At the DFT-PBEsol level, Ca₂Ru₄B₂Sn₃Si (I4mm) shows a mean atomic volume of 17.3 Å3/atom.
According to MACE-MPA-0 (machine-learned potential), TiNiAl₂ (Cmcm) has a mean atomic volume of 14.5 Å3/atom.
At the MACE-MPA-0 (machine-learned potential) level, Cr₂Co₃Ir₃ (Fmmm) shows a mean atomic volume of 12.6 Å3/atom.
According to r2SCAN+D3(BJ), Ag2CuSn2 (Fmmm) has a mean atomic volume of 19.6 Å3/atom.
According to PET-MAD-S 1.6 (machine-learned potential), fcc RuH has a mean atomic volume of 7.8 Å3/atom.
At the DFT-HSE06 level, Y3AlN4 (Pm-3m) shows a mean atomic volume of 13.3 Å3/atom.
According to PET-OMAD-S (machine-learned potential), WGeSi (Fmm2) has a mean atomic volume of 14.1 Å3/atom.
According to DFT-PBEsol, Ti₅ZnSb₂ (I4/mcm) has a mean atomic volume of 17.1 Å3/atom.